First-principles data

When the (100) surface of TaWGe4 (Cmmm) (7.1 Å film) is calculated with MACE-MPA-0 (machine-learned potential), the E_surf is 1.3 J/m^2.